Calculated properties

Within DFT-r2SCAN, thortveitite-type Mg₂As₂O₇ is found to have a calculated smallest valence-to-conduction band gap at the same k-point of 4.308 eV.
Sn5S2SeTe2 (I4mm) was studied in DFT (LDA), where its calculated E_g equals 0.26 eV.